We ran r²SCAN on Ce_Ga-doped α-Ga2O3 (R-3c) at 3.12% Ga-site occupancy (1.3×10^21 cm^-3) (periodic array of neutral dopants, at the undoped r2SCAN lattice, no spin-orbit coupling) (remark: not checked against measurements; dopant states pin the Fermi level, so the carrier count is an estimate; the valence band edge is ill-defined) and found that its mean energy of the lowest minority-spin Ce f level in the conduction band (above the valence band edge) is 6.03 eV, its bottom of the lowest minority-spin Ce f level in the conduction band (above the valence band edge) is 5.84 eV, its top of the lowest minority-spin Ce f level in the conduction band (above the valence band edge) is 6.14 eV, its filling of the lowest minority-spin Ce f level in the conduction band is 0.0 % and its share on Ce of the lowest minority-spin Ce f level in the conduction band is 91 %.
We ran HSE06 ΔSCF on an O atom (bonded to 2 Al at 1.78 to 1.92 Å and 2 Zn at 2.02 to 2.15 Å; 2.7 Å from the defect's centre; 0.2 Å into the amorphous Al2O3 from the interface) at an O vacancy with added F (charge +1; 2.1 Å into the amorphous Al2O3 from the interface) in a stack of amorphous Al2O3 on amorphous InGaZn4O7 (remark: atoms' shifts narrowly missed their lab check; one small model of the interface) and found that its ΔBE(O 1s) vs. the interior mean of defect-free amorphous Al2O3 is 0.30 eV.
We ran r2SCAN+rVV10 on an N atom (in C4H12HfN2; bonded to 2 C and Hf) of the adsorbed product of the step O-H* + O-Hf(NMe2)3* → (O)2Hf(NMe2)2* + HNMe2 (earlier: Hf(NMe2)4 binds at O-H and loses NMe2 as HNMe2) on hydroxylated (001) surface of monoclinic HfO2 with 7.6 bridging OH groups per nm² (coverage 0.95 per nm²) (remark: the product may have lower forms) and found that its shortest N–C bond length is 1.44 Å, its maximum N–C bond length is 1.45 Å, its N-Hf bond distance is 2.04 Å and its vertical offset Δz from the highest non-H atom of the pre-adsorption surface is 2.8 Å.
We ran HISS on the Te-Te pair (Te_Si–Te_Si) in diamond cubic elemental silicon (Fd-3m) (net spin 1 μB at charge +1 and 0 μB at charge 0) (remark: depends on the cell's size; such values missed their lab check) and found that its vertical luminescence energy for conduction-band electron capture, initial defect charge +1 is 0.07 eV, its vertical photoionisation energy for electron release from charge state 0 is 0.09 eV, its vertical luminescence energy for valence-band hole capture, initial defect charge 0 is 1.32 eV and its vertical absorption energy for exciting a valence band electron to the defect at charge +1 is 1.35 eV.